First-principles data

zincblende zinc monoselenide in F-43m, no. 216, Ge_Zn, most stable configuration of each charge state by r²SCAN (remark: not checked against measurements) => diagonal component of the isotropic elastic dipole tensor, P_11 = P_22 = P_33 (charge state +1, E_F at VBM, positive for lattice expansion) 5.1 eV
sphalerite (zinc monosulfide), Cl_i, most stable configuration on the diffusion path by HSE (remark: not checked against measurements) => diagonal component of the isotropic elastic dipole tensor, P_11 = P_22 = P_33 (charge state -1, E_F at VBM, positive for lattice expansion) 12.8 eV
zincblende gallium(III) antimonide in F-43m, no. 216, Zn_Ga, most stable configuration of each charge state by DD-r2SCAN (remark: not checked against measurements) => diagonal component of the isotropic elastic dipole tensor, P_11 = P_22 = P_33 (charge state -1, E_F at VBM, positive for lattice expansion) -0.9 eV
Nb in Im-3m, Fe on Nb's site by RPBE (remark: the same calculation in PBEsol missed its lab check) => elastic dipole P, with P_ij = P δ_ij (positive for expansion of the host) -8.0 eV
zincblende gallium monophosphide in F-43m, no. 216, Pd_Ga, most stable configuration of each charge state by r²SCAN (remark: the spin is unsure; not checked against measurements) => diagonal component of the isotropic elastic dipole tensor, P_11 = P_22 = P_33 (charge state 0, positive for lattice expansion) -0.3 eV
zincblende gallium monoarsenide, Re_Ga, most stable configuration of each charge state by r²SCAN => diagonal component of the isotropic elastic dipole tensor, P_11 = P_22 = P_33 (charge state +1, E_F at VBM, positive for lattice expansion) 0.8 eV